Calculations on HfInO6Ru (P42nm, tetragonal) with r²SCAN yield a shortest Ru–O distance of 1.95 Å, a shortest Hf–O distance of 2.08 Å and a shortest In–O distance of 2.13 Å.
With r²SCAN, we obtain for Rb2Cr2NpS6 (C2/m) a Rb 4p orbital occupancy per atom of 6.0, a barycentre of the filled part of the Rb 4p band referenced to the valence band edge E_v of -11.23 eV, a Cr 3d orbital occupancy per atom of 4.6, a barycentre of the filled part of the Cr 3d band referenced to the valence band edge E_v of -2.06 eV, a Np 6d orbital occupancy per atom of 2.3 and a Np 5f orbital occupancy per atom of 4.0.
With r²SCAN, we obtain for CaCuGa6 (P4/mmm, tetragonal) an interband contribution to ε_2 at 0.5 eV of 79, an interband contribution to ε_2 at 0.75 eV of 37, an interband contribution to ε_2 at 1 eV of 28, an interband contribution to ε_2 at 1.25 eV of 26, an interband contribution to ε_2 at 1.5 eV of 24 and an interband contribution to ε_2 at 2 eV of 28.
Calculations on Co2Hf3In3 (P-62m, hexagonal) with r²SCAN yield a DOS(E_F) (with SOC) of 0.46 per eV per atom.
With r²SCAN, we obtain for Cs2CdCr4O14·2H2O (P-1, triclinic) a mean Cs Bader volume of 35.5 Å^3, a mean Cd Bader volume of 14.7 Å^3, a mean Cr Bader volume of 7.4 Å^3, a mean O Bader volume of 18.2 Å^3 and a mean H Bader volume of 1.8 Å^3.
Calculations on AlCuO8W2 (P2/c, monoclinic) with r²SCAN shifted to the HSE06 gap yield a static refractive index n(0) of 2.70, an ε_∞ of 7.30, a refractive index at a wavelength of 589 nm of 3.93, a double refraction at long wavelengths of 0.324, a birefringence (λ = 589 nm) of 0.792 and a lowest photon energy with direct absorption coefficient α_dir ≥ 1 μm⁻¹ of 1.99 eV.
Calculations on F6MnRb4 (R-3c, rhombohedral) with r²SCAN+U yield an electric field gradient (EFG) V_zz at manganese nuclei of 0.079 ×10²¹ V/m², a manganese electric field gradient (EFG) asymmetry parameter of 0.00, a Mn quadrupolar coupling magnitude of 0.630 MHz, a highest nuclear quadrupole resonance frequency of manganese of 0.189 MHz, an electric field gradient (EFG) V_zz at fluorine nuclei of 3.54 ×10²¹ V/m² and a fluorine electric field gradient (EFG) asymmetry parameter of 0.20.
With r²SCAN, we obtain for CaGe2RhZn (I-4m2, tetragonal) a reflectance (λ = 450 nm) of 42 %, a reflectance (λ = 550 nm) of 39 %, a reflectance (λ = 633 nm) of 35 % and a reflectance (λ = 650 nm) of 36 %.
With r²SCAN+rVV10, we obtain for CsDySnBr6 (P312) a volume per atom of 41 Å^3/atom.
Calculations on Pd8SnSi2 (C2/m) with r²SCAN yield a volume per atom of 15 Å^3/atom.
With r²SCAN, we obtain for Mg5Rh2 (P63/mmc, hexagonal) a wavelength of the reflectance dip of 410 nm and a dip reflectance of 54 %.
With r²SCAN, we obtain for AlNi8Y3 (R3m, rhombohedral) a ρλ product along the least favorable axis of 23.4 ×10⁻¹⁶ Ω m².
Calculations on C4H10CoKN2O7 (P2/c) with r²SCAN+U+rVV10 yield a stiffness coefficient c11 of 25.9 GPa, a stiffness coefficient c12 of 18.0 GPa, a stiffness coefficient c13 of 21.5 GPa, a stiffness coefficient c22 of 30.0 GPa, a stiffness coefficient c23 of 15.1 GPa and a stiffness coefficient c33 of 46.2 GPa.
With r²SCAN, we obtain for B11Li6O22Rb5 (C2, monoclinic) an average Rb Bader charge of 0.88 e, an average Li Bader charge of 0.90 e, an average B Bader charge of 2.41 e and an average O Bader charge of -1.65 e.
With r²SCAN, we obtain for Au2Nb3Ta4 (C2/m, monoclinic) a Ta 5d PDOS at E_F (states/eV/Ta atom) of 0.79, a Nb 4d PDOS at E_F (states/eV/Nb atom) of 0.96 and an Au 5d PDOS at E_F (states/eV/Au atom) of 0.20.
Calculations on AlMn2Mo (P4/mmm, tetragonal) with r²SCAN yield a magnetization of 1.07 T and a DOS spin polarization at E_F of 42 %.